Computed values

[r²SCAN+rVV10] H₂O/H(1 ML, fcc)/Ru(0001), molecular adsorption, coverage 0.99 nm⁻²: shortest nonbonded O···Ru distance between adsorbate O and surface Ru = 3.27 angstrom, largest-magnitude change in O-H bond length on adsorption (signed) = 0.002 angstrom